At the DFT-r2SCAN level, the (110) face of FeIr2Rh (Pmm2) (4.3 Å film) (remark: not the ground state; doubtful: it includes the strain energy of another functional's geometry) shows a γ_surf of 2.16 J/m².